With PBEsol on r²SCAN geometries, we obtain for tin incorporated on the tantalum sublattice in tantalum carbide in Fm-3m (remark: not checked against measurements) a dissolution energy of Sn with elemental bulk Sn and Ta as reference states of 5.69 eV.
Calculations on an O atom (bonded to 1 In and 2 Ga at 1.82 to 2.21 Å) in amorphous In-Ga-Zn oxide (In:Ga:Zn = 1:4:1) (defect-free, quenched sample 8) with HSE06 on r²SCAN geometries (remark: such values missed their lab check; a learned potential made the glass) yield a ¹⁷O NMR quadrupolar coupling parameter C_Q of 5.13 MHz.
Calculations on Mn substituting for Ti at the coincidence interface of C54 TiSi2(001) with Ti-terminated TiN(111) (lowest-energy configuration, one solute atom per 1.38 nm² of interface, 7:19 surface-cell coincidence, in-plane rotation of 4.2°, in-plane strains of -3.1% and -3.6% in TiN, a the shortest and c the longest lattice vector) with DFT (r2SCAN) (remark: an idealized interface, with no sites tried inside the TiN; the host has moments that may be an artifact; the interface was relaxed in a higher electronic state) yield a minimum Mn-Si distance from the solute of 2.36 Å, a minimum Mn-Ti distance from the solute of 2.87 Å, a Mn solute charge from Bader analysis of -0.06 e, an on-site moment of the Mn solute by Hirshfeld population analysis of 2.14 Bohr magnetons and a V_Voronoi of the Mn solute of 13.7 Å3.
Calculations on an O atom (bonded to 3 Ga at 1.84 to 2.15 Å) in a-In-Ga-O (cation ratio In:Ga = 1:5) (quenched, defect-free, sample ID 8) with HSE06 on r²SCAN geometries (remark: such values missed their lab check; a learned potential made the glass) yield a ¹⁷O NMR quadrupolar coupling parameter C_Q of 5.22 MHz.
Calculations on a titanium-site vacancy in anatase titanium dioxide (spin-polarized, total moment 1 μB at charge state -3 and 0 μB at charge state -4) with DFT (r2SCAN) (remark: one charge is never the lowest (negative U)) yield a configuration coordinate displacement ΔQ for the -3/-4 transition of 2.02 amu^½ Å and a maximum ionic displacement between the -3 and -4 charge states of 0.15 Å.
Calculations on I at a vacancy trap on the Al sublattice of AlOs in Pm-3m (I with 8 Os and 6 Al neighbors, incl. vacancy formation, μ_I from HI with H2 released, μ_Al from pure Al) with r²SCAN+rVV10 on rescaled r²SCAN geometries (remark: not checked against measurements) yield a solution energy without ZPE correction of 4.62 eV and an energy of solution corrected for zero-point vibrations using r2SCAN frequencies of 4.65 eV.
Calculations on the nitrogen-niobium pair (N_S–Nb_Mo) in 2H-molybdenum disulfide in P6_3/mmc (2H polytype, at the measured lattice, charge 0, atom: Mo with 1 N at 2.00 Å and 5 S at 2.40 to 2.43 Å, 2.0 Å from the defect) with r²SCAN ΔSCF (remark: such values missed their lab check, which had only other elements) yield a Mo 3d BE shift vs. pristine crystal of -0.11 eV, an initial-state contribution to the Mo 3d core-level shift relative to the perfect crystal of -0.08 eV and a core-hole screening component of the molybdenum 3d XPS chemical shift vs. the defect-free crystal of -0.03 eV.
Calculations on SiH2Cl adsorbed on Ru/Si-terminated CsCl-type RuSi(110) precovered with 16.5 Ru per nm² (0.97 nm² of surface per periodic cell) with rev-vdW-DF2 (remark: the program warned about an electronic state; an adsorbed state may be short-lived) yield an adsorbate net charge from Bader charge analysis of 0.17 e, a Δφ on adsorption of -0.20 eV and an upper end of the adsorbate's harmonic vibrational spectrum of 2121 cm-1.
Calculations on an O atom (bonded to 2 Ga and 2 Zn at 1.87 to 2.29 Å) in amorphous In-Ga-Zn oxide (In:Ga:Zn = 1:1:2) (defect-free, quenched sample 8) with HSE06 on r²SCAN geometries (remark: such values missed their lab check; a learned potential made the glass) yield a ¹⁷O NMR quadrupolar coupling parameter C_Q of 3.95 MHz.
Calculations on the cleavage of the Si–H bond in the SiGe cluster model SiH(GeH3)(OH)–H by HF in aqueous solution (explicit solvation by 3 further H2O, 1 mol dm⁻³ etchant, by an associative mechanism) with ωB97M-V/C-PCM//B3LYP-D4 (remark: this method missed its lab check; in ωB97M-V/SMD it lies below a neighboring minimum, so is no barrier from that side) yield a free energy of TS1 with respect to the isolated reactants at 25 °C (Si–F formation with 2 H transfers) of 61.8 kJ mol⁻¹.
With ωB97M-V/C-PCM//B3LYP-D4 with no outer waters, we obtain for the complexation of [Mo(H2O)6]³⁺ by C2H4O7P2⁴⁻ in aqueous solution, forming [Mo(C2H5O7P2)(OH)(H2O)3]⁻ and releasing 2 H2O (ligand, in any protonation state: 1-hydroxyethane-1,1-diphosphonate) (remark: the same calculation in ωB97M-V/SMD missed its lab check) a log stability constant (log₁₀ K) at 25 °C of 77.0.
With DD-r²SCAN, we obtain for the sodium-vacancy pair (Na_Cu–V_Cu) in cuprous oxide in Pn-3m (lowest-energy configuration for each charge state) (remark: not checked against measurements) a lowest eigenvalue of the elastic dipole tensor in charge state -1, with the Fermi level at the VBM (positive for lattice expansion) of -8.3 eV, an intermediate principal component of the defect elastic dipole in charge state -1, Fermi energy at the valence-band maximum, positive for a defect that expands the host of -5.1 eV and an elastic dipole tensor, max. principal value (q = -1, E_F at VBM, > 0 for expansion) of -4.4 eV.